Crystal, Space group, Case, Functional, Result
tetragonal Ga2PAs, "P-4m2, no. 115", +0.5% equibiaxial strain in (100), DFT-r2SCAN, softest optical mode frequency at q = 0 (negative if unstable) 75.48 1/cm; mean high-frequency relative permittivity 10.42; orientationally averaged refractive index in the long-wavelength limit 3.228
PbO, -, "sheet, biaxially strained in plane by +1.5%", DFT-PBEsol, theoretical minimum vertical band gap 2.430 eV